Simulation summary

- GaS2 in P-1, #2: HSE06+D3 atomic volume 23.3 Å³/atom
- ordered Rb2AlIn0.5Ga1.5 in Cm, #8: PET-OMat-S (machine-learned potential) atomic volume 32.8 Å³/atom